DFT results

(001)-oriented FeSi-type osmium monosilicide surface (P2_13), film thickness 9.6 Å; PBEsol (remark: doubtful: it includes the strain energy of another functional's geometry); surface energy 2.99 J/m²
(110)-oriented B2 AuMg surface, film thickness 4.6 Å; PBE+D3(BJ) (remark: doubtful: it includes the strain energy of another functional's geometry); surface energy 1.33 J/m²
(010)-oriented Bi4PO4Cl surface (C2/m), film thickness 5.7 Å; MACE-MPA-0+D3(BJ) (machine-learned potential); surface energy 0.73 J/m²
Zr2Ag (I4/mmm), (001) surface, 18.2 Å film; PBE; surface energy 2.30 J/m²
niobium tungsten molybdenum silicide (NbWMoSi6) (Fmm2), (100) facet, film thickness 9.1 Å; PET-OMAD-S (machine-learned potential); surface energy 2.14 J/m²
(010)-oriented In4P3As surface (Cm), film thickness 6.3 Å; PBEsol; surface energy 0.63 J/m²
(111)-oriented fcc silver surface, film thickness 16.8 Å; SCC-DFTB (tight binding); surface energy 1.08 J/m² [expt.: Ag (Fm-3m): mean surface energy 1.14 J/m² (crystal-vapor)]
(001)-oriented manganese surface (Fm-3m), film thickness 13.8 Å; PET-MAD-S 1.6 (machine-learned potential); surface energy 3.82 J/m²
iridium platinum silicide (IrPtSi2) (Pmn2_1), (100) facet, film thickness 7.1 Å; rev-vdW-DF2; surface energy 2.25 J/m²
titanium palladium aluminum arsenide (TiPdAlAs) (Pmn2_1), (100) facet, film thickness 5.4 Å; PBEsol (remark: doubtful: it includes the strain energy of another functional's geometry); surface energy 1.39 J/m²
TiCrC2 (R-3m), (11-20) surface, 4.4 Å film; LDA (remark: doubtful: it includes the strain energy of another functional's geometry); surface energy 3.59 J/m²
FeCo5 intermetallic (P-6m2), (11-20) facet, film thickness 7.4 Å; PBEsol; surface energy 2.84 J/m²
tungsten tin oxide (WSnO4) (Cmmm), (100) facet, film thickness 13.6 Å; RPBE (remark: doubtful: it includes the strain energy of another functional's geometry); surface energy -0.71 J/m²
(110)-oriented CuSi2N3 surface (Cmc2_1), film thickness 14.2 Å; PBEsol; surface energy 1.60 J/m²
ε-Ag3Sn (Pmmn), (100) surface, 12.2 Å film; RPBE (remark: doubtful: it includes the strain energy of another functional's geometry); surface energy 0.41 J/m²
(101)-oriented bismuth oxytelluride surface (I4/mmm), film thickness 11.4 Å; PBEsol; surface energy 0.51 J/m²